DFT results

| formula | symmetry | case | functional | remark | E_surf [J/m^2] |
|---|---|---|---|---|---|
| tetragonal BaRh2B2(101) surface | I4/mmm, tetragonal | 7.3 Å slab | rMS-RPBEl | doubtful: it includes the strain energy of another functional's geometry | 1.35 |
| CuPt-ordered Ga2PAs | R3m | (11-20) surface, 7.8 Å film | PBEsol | - | 0.75 |
| rhombohedral AgCu6(11-20) surface | R-3, rhombohedral | 10.2 Å slab | HSE06 | doubtful: it includes the strain energy of another functional's geometry | 1.37 |
| ScHf4Rh5 | P4/mmm | (110) surface, 9.2 Å film | r²SCAN+SOC | doubtful: it includes the strain energy of another functional's geometry | 1.57 |
| orthorhombic Ca2AgN(001) surface | Cmcm, orthorhombic | 9.8 Å slab | vdW-DF-C09 | - | 0.94 |
| tetragonal BaNbRhAs2(100) surface | I-4m2, tetragonal | 10.2 Å slab | r²SCAN+SOC | doubtful: it includes the strain energy of another functional's geometry | 1.25 |
| rhombohedral ZrNb2CrC4(11-20) surface | R3m, rhombohedral | 7.9 Å slab | PET-OMat-S (machine-learned potential) | - | 2.41 |
| tetragonal LaSc2Al3(110) surface | P4/mmm, tetragonal | 7.3 Å slab | HSE12s+SOC | doubtful: it includes the strain energy of another functional's geometry | 1.19 |